DFT results

When Pd$_{12}$AuGe$_3$ (P4/mmm, no. 123) is calculated with PET-OMat-S (machine-learned potential), the min. optical phonon freq. at Γ (imag. as negative) is 38.94 cm⁻¹.